DFT results

formula; method; remark; relative energy of the surface-bond-cleaving geometry versus the lowest-lying intact geometry [eV]
Pt_2 on θ-TaN(0001) terminated by 1 ML NH at the next N sites; DFT-PBEsol; "an idealized termination; the same calculation in r2SCAN+rVV10 missed its lab check; reactions weren't searched for, so a lower one may exist"; -1.50